[BEEF-vdW] PdAuIn2 [P-3m1], (10-10) surface, 3.6 Å film (remark: doubtful): D(E) averaged from about 0.2 eV below to about 0.2 eV above EF = 0.545 states/eV per atom
[HSEsol] TaLaGe [P4/nmm]: D(E) averaged from about 0.2 eV below to about 0.2 eV above EF = 0.587 states/eV per atom
[HSE12] Ni3Ga2Al [P4/mmm], (110) surface, 4.0 Å film (remark: doubtful): D(E) averaged from about 0.2 eV below to about 0.2 eV above EF = 0.348 states/eV per atom
[PBEsol] W2Mo2Co [Cm]: D(E) averaged from about 0.2 eV below to about 0.2 eV above EF = 0.964 states/eV per atom, degree of spin polarisation around EF = -16.15 %, polycrystalline shear modulus in the Voigt-Reuss-Hill approximation = 106.2 GPa, E_Hill = 282.3 GPa, largest on-site spin moment = 1.302 μB, Poisson's ratio from the Hill-averaged bulk and shear moduli = 0.330
[r2SCAN+rVV10] rock-salt tantalum carbide, (001) slab, slab thickness = 6.7 Å: D(E) averaged from about 0.2 eV below to about 0.2 eV above EF = 0.307 states/eV per atom
[r²SCAN] YAuSi [P-6m2], (11-20) surface, 6.4 Å film: D(E) averaged from about 0.2 eV below to about 0.2 eV above EF = 0.502 states/eV per atom
[PBEsol] ordered YGa0.2Al0.8 [P4/mmm]: D(E) averaged from about 0.2 eV below to about 0.2 eV above EF = 0.355 states/eV per atom, polycrystalline shear modulus in the Voigt-Reuss-Hill approximation = 36.51 GPa, E_Hill = 93.04 GPa, elastic stiffness coefficient c11 = 88.76 GPa, elastic stiffness coefficient c12 = 58.60 GPa, elastic stiffness coefficient c13 = 59.44 GPa
[r2SCAN+rVV10] Zr2Ge [P4/nmm], (001) slab, slab thickness = 7.7 Å: D(E) averaged from about 0.2 eV below to about 0.2 eV above EF = 1.292 states/eV per atom
[HSE06] V2Ru [P-3m1], (11-20) surface, 10.3 Å film: D(E) averaged from about 0.2 eV below to about 0.2 eV above EF = 0.729 states/eV per atom
[r²SCAN] Al2MnGe [Cmcm]: D(E) averaged from about 0.2 eV below to about 0.2 eV above EF = 0.180 states/eV per atom, degree of spin polarisation around EF = 29.22 %, largest on-site spin moment = 0.979 μB
[r²SCAN] AgCa2 [I4/mmm]: D(E) averaged from about 0.2 eV below to about 0.2 eV above EF = 0.853 states/eV per atom, average vF = 4.560 10⁵ m/s
[r²SCAN] AlCuNb [I4mm], (110) slab, slab thickness = 16.2 Å: D(E) averaged from about 0.2 eV below to about 0.2 eV above EF = 0.445 states/eV per atom